Simulation summary

PBEsol on HSE06 geometries run on antiferrodistortive strontium titanium oxide, Ag_{Ti}, charge -1, spin 1, about C1 symmetry, nucleus: Ag with 6 O at 2.07 to 2.09 Å, part of the defect and with the most spin (remark: transition-metal guests' couplings missed their lab check; some of the distortion may be the host's own; the orbital term is left out, and may be large) finished: axial ¹⁰⁷Ag hyperfine coupling b (A∥ = a + 2b) = 0.30 MHz
DD-PBE0 on HSE06 geometries run on alpha-aluminium oxide, Ag_{i}, charge 0, spin 1/2, about C3 symmetry, nucleus: Ag with 2 Al at 2.17 to 2.41 Å and 6 O at 2.22 to 2.27 Å, part of the defect, 2.17 Å from the atom with the most spin (remark: transition-metal guests' couplings missed their lab check; this charge is never the stable one) finished: axial ¹⁰⁷Ag hyperfine coupling b (A∥ = a + 2b) = -23.4 MHz
HSE06 run on β-silicon nitride, Ag_{Si}, charge -1, spin 1, about Cs symmetry, nucleus: Ag with 4 N at 2.02 to 2.08 Å, part of the defect and with the most spin (remark: transition-metal guests' couplings missed their lab check; the orbital term is left out, and may be large) finished: axial ¹⁰⁷Ag hyperfine coupling b (A∥ = a + 2b) = -7.56 MHz